[r²SCAN on HSE06 geometries] zinc-blende CSi, Ag replacing Si (AgSi), 3C polytype, charge -2, spin 1/2, about C3v symmetry, nucleus: Si with 4 C at 1.87 to 1.89 Å, 4.6 Å from the atom with the most spin, mean of 3 alike (remark: the isotropic part lacks core polarization): isotropic ²⁹Si hyperfine coupling a = -3.18 MHz, axial ²⁹Si hyperfine coupling b (A∥ = a + 2b) = -0.86 MHz